| formula | space group | case | method | remark | absorption edge at α = 10 μm⁻¹ [eV] | spectral reflectance at 589 nm [%] | real part of the complex refractive index at 589 nm | imaginary refractive index (589 nm) | real part of the complex refractive index at 193 nm | imaginary refractive index (193 nm) | measured |
|---|---|---|---|---|---|---|---|---|---|---|---|
| Li7TaO6 | R3, No. 146 | - | PBEsol | - | 4.730 | 11.27 | 2.010 | 0.000 | 1.610 | 0.884 | - |
| PtN2O2 | R-3m | +1.2% uniaxial strain along [1-100] | rev-vdW-DF2 | - | 2.135 | 29.80 | 3.365 | 0.348 | 1.468 | 0.871 | - |
| Bi6O8S | R-3 | - | GW (G0W0@HSE06) | - | 3.754 | 19.02 | 2.547 | 0.000 | 2.157 | 1.595 | - |
| Pb5Sn2S7 | C2/m, No. 12 | under an applied pressure of 2 GPa | HSEsol | - | 1.494 | 44.57 | 4.597 | 1.360 | 0.896 | 1.842 | - |
| K2RbAsF6 | Fm-3m, No. 225 | - | evGW@r²SCAN | - | 7.729 | 3.104 | 1.428 | 0.000 | 1.565 | 0.000 | - |
| Ag3P11 | Cm, No. 8 | +2% biaxial strain in (100), no Poisson relaxation | r²SCANh | - | 2.420 | 33.32 | 3.728 | 0.100 | 1.945 | 2.220 | - |
| chalcopyrite copper indium sulfide | - | - | HSE06 | - | 1.441 | 26.74 | 3.031 | 0.548 | 2.593 | 1.834 | refractive index 2.6 (chalcopyrite) |
| YScCu2Te4 | P2/m, No. 10 | - | mBJ | - | 1.529 | 37.92 | 3.505 | 1.513 | 1.706 | 1.774 | - |
| HfV2WO10 | P4, No. 75 | under an applied pressure of 5 GPa | PBEsol | - | 3.144 | 21.06 | 2.689 | 0.134 | 1.802 | 1.262 | - |
| NaZnI3 | C2/m, No. 12 | - | rev-vdW-DF2 | - | 2.963 | 17.01 | 2.404 | 0.000 | 2.029 | 1.750 | - |
| BaAgPO4 | P-42c | - | r2SCAN | - | 5.826 | 6.518 | 1.686 | 0.000 | 2.050 | 0.350 | - |
| C5H3IN2O2 | P1 | at 4 GPa | rVV10 | - | 1.277 | 21.85 | 2.207 | 1.006 | 1.789 | 0.918 | - |
| ZnIn2SnO6 | R3, No. 146 | - | DD-r²SCANH | - | 4.813 | 9.926 | 1.920 | 0.000 | 2.135 | 0.370 | - |
| CaSiF6 (calcium fluorosilicate) | R-3, No. 148 | +2% [0001] uniaxial strain | PBEsol | - | 8.820 | 2.790 | 1.401 | 0.000 | 1.489 | 0.000 | - |
| PbS3 | P2_1/m, No. 11 | under an applied pressure of 1.5 GPa | QSGW | doubtful | 1.461 | 42.04 | 3.909 | 1.697 | 1.734 | 1.775 | - |
| NiN4H6O4 | C2/m, No. 12 | - | HSE06 | - | 4.467 | 8.229 | 1.804 | 0.000 | 1.833 | 0.591 | - |
| post-perovskite magnesium metagermanate | - | - | RS-DDH | - | 6.648 | 8.176 | 1.801 | 0.000 | 2.055 | 0.129 | MgGeO3 (phase not stated): refractive index 1.759 (at 589 nm, greatest principal value) |
| Zr2N2Te | Immm, No. 71 | - | LDA | - | 2.234 | 37.08 | 4.101 | 0.228 | 2.062 | 1.565 | - |
| CaZrO3 | Amm2 | on the lattice of PbZrO3 | PBEsol | - | 4.545 | 13.64 | 2.171 | 0.000 | 2.143 | 1.595 | unstrained CaZrO3 (orthorhombic perovskite, Pnma): refractive index 2.05 (at 589 nm, least principal value) |
| Th4N2Bi2SO | C222, No. 21 | - | v2-sregTM | - | 0.853 | 41.66 | 4.126 | 1.419 | 1.537 | 1.660 | - |
| Ag2HfSeO6 | R3 | on the lattice of Ag2HfTeO6 | r2SCAN | - | 2.191 | 17.94 | 2.386 | 0.407 | 2.094 | 0.693 | - |
| orthorhombic ZnSiN2 | Pna21 | +1.8% shear strain between [100] and [010] | PBEsol | - | 4.790 | 16.47 | 2.366 | 0.000 | 2.885 | 1.298 | ZnSiN2 (Pna21): refractive index 2.18 (film, at 676.4 nm, in the basal plane, TM guided mode, assumed to be n_y) |
| paraelectric PbBi2Ta2O9 | - | - | HSE06 | - | 4.738 | 17.25 | 2.421 | 0.000 | 2.938 | 1.797 | - |
| NaLi3ZrSe2S2 | Cmm2, No. 35 | - | r2SCAN | - | 3.776 | 13.66 | 2.172 | 0.000 | 1.565 | 1.290 | - |